Simulation summary

Sr3Y2Ag2O5Se2 (I4/mmm) | LDA | hole mass (harmonic mean over directions): 0.681 m_e
NbVRe₂ (Fm3̄m, no. 225) | MACE-MPA-0 (machine-learned potential) | formation energy: -0.25 eV per atom
ordered In₀.₅Al₀.₅P₀.₅Sb₀.₅ (R3m, no. 160), uniaxial strain ∥ [11̄00]: +2.4% | PBEsol0 | theoretical smallest direct gap: 0.617 eV
Nb₆WZn (I4/mmm, no. 139) | HSEsol | density of states within about 0.2 eV of the Fermi level: 0.856 states/eV per atom